DFT results

When DyNb2Al4 (I4/mmm) is calculated with DFT (r2SCAN), the density of states N(E) averaged over approximately EF ± 0.2 eV is 1.454 states/eV per atom, the spin polarization around the Fermi energy is -64.66 % and the maximum site-projected spin moment is 4.802 μ_B.
We ran MACE-MPA-0 (machine-learned potential) on orthorhombic Li2NbO3 (Immm, #71) and found that its lowest ω_opt(Γ) (< 0 if imaginary) is 145.8 cm⁻¹.
When tetragonal Y2Au5P2 (P4/mmm, #123) is calculated with DFT (r2SCAN), the density is 11.74 g/cc, the mean nearest-neighbor separation is 2.688 Å, the cell parameter a is 4.113 Å, the lattice constant c is 10.24 Å and the average distance from the Au site to its first coordination shell is 2.988 Å.
When trigonal AuAgCu6In4 (P3m1, #156) is calculated with MACE-MPA-0 (machine-learned potential), the atomic volume is 17 Å³ per atom.
We ran PET-OMat-S (machine-learned potential) on YNiIn (C2/m) and found that its atomic volume is 21 Å³ per atom.
When rhombohedral Al2SnI6 (R3, #146) is calculated with B3PW91, the computed direct band gap is 3.362 eV.
We ran DFT (LDA) on rhombohedral InGa6Sb7 (R3, #146) and found that its atomic volume is 28 Å³ per atom.
When tetragonal Pd4Ni3Ga (I4/mmm, #139) is calculated with DFT-PBEsol, the net magnetization is 0.3 μB per atom.
When cubic TiMnFeGa (P-43m, #215) is calculated with DFT-PBEsol, the atomic volume is 12 Å³ per atom.
We ran DFT (r2SCAN) on CoNi (P4/nmm) and found that its ΔEf is 0.0 eV/atom.
We ran DFT (r2SCAN) on rhombohedral BaNa6As (R-3m, #166) (constrained to the BaNa6Sb lattice) and found that its mean nearest-neighbor separation is 3.220 Å and its mean distance between the arsenic site and the 8 closest atoms is 3.131 Å.
We ran DFT (r2SCAN) on rhombohedral LaTlS2 (R-3m, #166) and found that its bulk elastic modulus is 44 GPa.
We ran r²SCAN+D3(BJ) on monoclinic Hf2Sn3Se10 (C2/m, #12) (+0.75% equibiaxial strain in (001)) and found that its energy relative to the unstrained structure is 0.615 meV atom⁻¹ and its mean biaxial stress (tension positive) is 0.554 GPa.
When tetragonal Mg2NaAlSe4 (I-42m, #121) (constrained to the Mg2AgAlSe4 lattice) is calculated with DFT-PBEsol, the mean nearest-neighbor separation is 2.457 Å and the mean distance between the sodium site and the 4 closest atoms is 2.718 Å.
When triclinic As2SO2 (P1, #1) (P1 site ordering, fraction of unlike pairs = 44%) is calculated with G0W0+BSE, the lowest direct exciton binding energy is 0.787 eV, the lowest bright exciton energy is 3.910 eV and the BSE refractive index at 589 nm is 2.139.
We ran DFT (r2SCAN) on tetragonal LaAgSbF (P4/nmm, #129) (-3% axial strain in the [001] direction) and found that its atomic volume is 21 Å³ per atom.
When trigonal Ga3AlPAs3 (P3m1, #156) (-1% equibiaxial strain in (10-10)) is calculated with DFT-PBEsol, the atomic volume is 22 Å³ per atom.
When orthorhombic ZrTa2C (Cmmm, #65) is calculated with HSE03, the density of states N(E) averaged over approximately EF ± 0.2 eV is 0.488 states/eV per atom and the mean carrier speed at the Fermi energy is 4.285 10⁵ m/s.
We ran hybrid DFT (HSE06) on monoclinic CdAl4SbAs3Se (Pm, #6) and found that its atomic volume is 25 Å³ per atom.
When monoclinic Pd2In (C2/m, #12) is calculated with DFT-PBEsol, the bulk elastic modulus is 157 GPa.
We ran PET-OMAD-S (machine-learned potential) on Cd3Mg2Te5 (R3m) (+1.6% biaxial strain in the (0001) plane) and found that its energy relative to the unstrained structure is 3.455 meV atom⁻¹ and its mean biaxial stress (tension positive) is 1.022 GPa.
When monoclinic Sr2IrInO6 (C2/m, #12) (+1.5% (001) biaxial strain, out-of-plane dimension fixed) is calculated with DFT (r2SCAN), the mean nearest-neighbor separation is 2.111 Å, the shortest In–neighbor distance in the first coordination shell is 2.157 Å and the longest In–X distance (X = first-shell neighbor) is 2.170 Å.
When Mo2GaC MAX phase (P63/mmc) (-1.6% uniaxial strain along [0001]) is calculated with DFT (r2SCAN), the average transverse strain is 0.731 %.
When triclinic MgAg2GeSe4 (P1, #1) is calculated with sX-LDA, the median energy of optical transitions is 5.109 eV.